Formula	Symmetry	Method	6s-projected electron count per Pb site in the occupied bands	Band center ε_6s − E_VBM of occupied Pb states [eV]	6p-projected electron count per Pb site in the occupied bands	6p-projected electron count per Po site in the occupied bands	Band center ε_6p − E_VBM of occupied Po states [eV]	3p-projected electron count per S site in the occupied bands
Pb2PoS	R-3m	r²SCAN+rVV10	1.9	-7.63	1.7	4.3	-1.84	4.6